compound; symmetry; system; functional; remark; result
Si0.5Ge0.5(100)-(2×1), with one F on each dimer atom; -; etch step (*Ge)(*GeF)(*Si)SiF → the surface without it + SiF2(g) (SiF2 leaving, with its neighbour's F), four-coordinate silicon site, initial bond distances 1.59 Å to fluorine, 2.36 Å to silicon, 2.39 and 2.47 Å to germanium, 1.22 nm² cell; RPBE//r²SCAN+rVV10; "r2SCAN+rVV10 missed its lab check on barriers; for the first to leave a perfect terrace; one random arrangement of the alloy; other bonds change too; the products lie above the transition state; the saddle covers only part of the step; the saddle may be that of another motion"; overall activation energy with desorption included, taken as the largest climb from any state to a later one 2.36 eV
β-Si3N4; P63/m; N on Si's site, net spin 1 μB at charge 0 and 0 μB at charge -1, in a metastable form at charge 0; DFT-r2SCAN; this method missed its lab check; "acceptor ionization energy (−/0) 1.13 eV; (−/0) defect level below the bottom of the conduction band 3.86 eV"
bare alpha-Al2O3 (0001); -; "surface Al atom (bonded to 3 O, and to O of the adsorbate; 0.3 Å above the adsorbate-free surface's top heavy atom) beside intact adsorbed Si(OEt)4, θ = 0.73 nm⁻²"; PBEsol ΔSCF on r²SCAN+rVV10 geometries; its lab check passed, but had no case like this; Al 2p3/2 core-level shift with respect to the substrate line -0.02 eV
monoclinic (P21/c) Hf0.5Zr0.5O2 with Y on 6.25% of the cation sites and compensating vacancies on 1.56% of the O sites; -; stress-free, one quasi-random Hf15Zr15Y2O63 cell; DFT-r2SCAN; -; "smallest of the three pseudocubic lattice parameters 5.168 Å; intermediate axis length of the pseudocubic unit cell 5.209 Å; largest pseudocubic lattice parameter 5.336 Å"
CH3N(CH2)CHCHN(CH2)CH3_ad → CH3N(CH2)CHCHN(CH2)CH2_ad + H_ad on δ-Ni2Si (100) (Ni-terminated, axes b < a < c); -; -; rev-vdW-DF2; this method missed its lab check; energy barrier for the surface reaction from the adsorbed initial state 1.12 eV
H interstitial near the amorphous SiO2/amorphous InGaZnO4 interface; -; depth of 1.0 Å in amorphous InGaZnO4 from interface 1, 1 O neighbor(s) in charge state +1, 2 Ga neighbor(s) in charge state -1; TASK; "one site in one model; one charge is only metastable; the same calculation in HSE06 missed its lab check"; +1/0 trap level above the valence band edge of amorphous InGaZnO4 4.78 eV
L12 Pt3Ag; Pm-3m; -; DFT-r2SCAN; not checked against measurements; "electron-phonon coupling parameter 0.423; transport e-ph coupling strength λtr 0.390; Allen-Dynes logarithmic average phonon frequency 10.9 meV"
monoclinic hafnium oxide; -; Ni at the Hf position (NiHf), charge -1, spin 1/2, about C1 symmetry, nucleus: O with 2 Hf at 2.01 to 2.08 Å and 1 Ni at 2.14 Å, 2.14 Å from the atom with the most spin; PBEsol on HSE06 geometries; the ground state is unsure; "¹⁷O A_iso -58.2 MHz; axial component of the ¹⁷O hyperfine tensor, (A∥ − A_iso)/2 -16.2 MHz; ¹⁷O CQ -2.92 MHz; net spin within the atom's Voronoi cell 0.104 electrons"
aq. reaction yielding NH3 + Si(NHSiH3)3(OS(O)2(OH)) from Si(NH2)(NHSiH3)3 + H2SO4; -; purely implicit solvation in pure water, undissociated molecules at 1 M; ωB97M-V/SMD//B3LYP-D4; checked against only a few measurements; "ΔrG(25 °C) -76.6 kJ/mol; change in electronic energy on reaction -91.1 kJ/mol"
0.25 ML O(fcc)/Ir(111)-(2×2); -; "C atom (in C4H12NSi; bonded to 3 H and N; one of 2 alike) of reacted SiMe3(NMe2) (split into C4H12NSi (on Ir and O) and CH3 (on O)), θ = 0.98 nm⁻²"; r²SCAN+rVV10; other products may be lower; "interatomic distance between bonded C and H atoms 1.09 Å; interatomic distance between bonded C and N atoms 1.49 Å; z coordinate relative to the highest non-hydrogen atom of the slab without adsorbate 1.7 Å"
wurtzite GaN alloyed with Ca and Hf at 12.5% and 12.5% of the cation sites, respectively; -; fully relaxed, single Ga36Ca6Hf6N48 SQS, single domain; DFT (LDA); not checked against measurements; "piezoelectric constant e33 1.43 C/m²; piezoelectric constant e31 -0.51 C/m²; piezoelectric constant e15 -0.29 C/m²; piezoelectric stress constant e31,f of a clamped thin film -1.17 C/m²"
gas-phase SiH3⁺ formation via e⁻ + Ti(SiH3)Cl3 → TiCl3 + SiH3⁺ + 2e⁻; -; -; CCSD(T)//ωB97X-D3(BJ); "not checked against measurements; some of this molecule's thresholds have a large triples correction"; thermochemical threshold Eth(0 K) 9.91 eV